Relaxed structures from a DFT study of the reaction CH3CH2OH* → CH3CHOH* + H* on Ir(111) precovered with 7.8 Cl per nm²

They can include metastable forms and reference structures, such as a clean host or a free molecule. Learned potentials proposed many of the starting structures, and made any amorphous part.

A slab (Cl8Ir96), relaxed in rev-vdW-DF2 with the first 64 atoms held:
104
Lattice="10.9144 0 0 -5.4572 9.4522 0 0 0 30" pbc="T T F"
Ir 1.364 0.788 6
Ir 4.093 0.788 6
Ir 6.822 0.788 6
Ir 9.55 0.788 6
Ir 0 3.151 6
Ir 2.729 3.151 6
Ir 5.457 3.151 6
Ir 8.186 3.151 6
Ir -1.364 5.514 6
Ir 1.364 5.514 6
Ir 4.093 5.514 6
Ir 6.822 5.514 6
Ir -2.729 7.877 6
Ir 0 7.877 6
Ir 2.729 7.877 6
Ir 5.457 7.877 6
Ir 0 0 8.228
Ir 2.729 0 8.228
Ir 5.457 0 8.228
Ir 8.186 0 8.228
Ir -1.364 2.363 8.228
Ir 1.364 2.363 8.228
Ir 4.093 2.363 8.228
Ir 6.822 2.363 8.228
Ir -2.729 4.726 8.228
Ir 0 4.726 8.228
Ir 2.729 4.726 8.228
Ir 5.457 4.726 8.228
Ir -4.093 7.089 8.228
Ir -1.364 7.089 8.228
Ir 1.364 7.089 8.228
Ir 4.093 7.089 8.228
Ir 0 1.575 10.456
Ir 2.729 1.575 10.456
Ir 5.457 1.575 10.456
Ir 8.186 1.575 10.456
Ir -1.364 3.938 10.456
Ir 1.364 3.938 10.456
Ir 4.093 3.938 10.456
Ir 6.822 3.938 10.456
Ir -2.729 6.301 10.456
Ir 0 6.301 10.456
Ir 2.729 6.301 10.456
Ir 5.457 6.301 10.456
Ir -4.093 8.665 10.456
Ir -1.364 8.665 10.456
Ir 1.364 8.665 10.456
Ir 4.093 8.665 10.456
Ir 1.364 0.788 12.684
Ir 4.093 0.788 12.684
Ir 6.822 0.788 12.684
Ir 9.55 0.788 12.684
Ir 0 3.151 12.684
Ir 2.729 3.151 12.684
Ir 5.457 3.151 12.684
Ir 8.186 3.151 12.684
Ir -1.364 5.514 12.684
Ir 1.364 5.514 12.684
Ir 4.093 5.514 12.684
Ir 6.822 5.514 12.684
Ir -2.729 7.877 12.684
Ir 0 7.877 12.684
Ir 2.729 7.877 12.684
Ir 5.457 7.877 12.684
Ir 0.007 0.001 14.859
Ir 5.46 0.01 14.905
Ir -1.36 2.357 14.926
Ir 1.367 2.353 14.924
Ir 4.083 2.353 14.892
Ir 6.84 2.357 14.896
Ir 0.002 4.739 14.91
Ir 2.727 4.698 14.943
Ir 5.466 4.723 14.881
Ir -1.376 7.074 14.901
Ir 1.385 7.076 14.906
Ir 4.094 7.09 14.888
Ir 6.819 7.068 14.945
Ir -2.716 9.433 14.943
Ir 2.718 9.443 14.938
Ir 8.189 4.71 14.966
Ir 0.011 1.534 17.044
Ir 4.072 3.906 17.047
Ir 5.466 1.542 17.06
Ir 8.197 1.56 17.146
Ir -1.345 3.945 17.11
Ir 1.367 3.945 17.114
Ir 6.851 3.936 17.078
Ir 0.016 6.291 17.056
Ir 2.746 6.298 17.101
Ir 5.443 6.301 17.091
Ir -4.085 8.647 17.078
Ir -1.374 8.666 17.073
Ir 1.39 8.665 17.08
Ir 4.1 8.669 17.055
Ir 2.738 1.557 17.156
Ir -2.737 6.286 17.159
Cl 5.486 3.155 18.955
Cl 0.049 7.895 19.004
Cl 5.503 9.34 19.019
Cl 0.021 3.839 19.14
Cl 4.025 6.226 19.159
Cl 2.799 1.487 19.476
Cl 8.173 1.481 19.468
Cl -2.89 6.237 19.47
